First-principles data

Calculations on the KTcO$_3$(001) surface (space group P2$_1$/m) (6.5 Å thick film) with DFT (PBEsol) yield an ionization potential of 3.53 eV.